DFT results

lacunar spinel Mo$_4$GaSe$_8$, neutral antisite Mo on the Se sublattice (4-fold site), 26-site supercell | GGA-PBEsol (remark: doubtful) | density of states within about 0.4 eV of the Fermi level 0.386 states/eV per atom